First-principles data

formula & system & theory & remark & log10 of the reactive uptake coefficient at 300 °C, excluding site blocking by the layer \\
\hline
H₂O* → OH* + H* on Ru(101̄5) with 1.2 2,3-dimethylbutadiene molecules per nm² preadsorbed & 1.69 nm² cell, dmbd: 2,3-dimethylbutadiene & harmonic transition-state theory on RPBE//rev-vdW-DF2 & any barrier to entering the layer is left out & -4.2 \\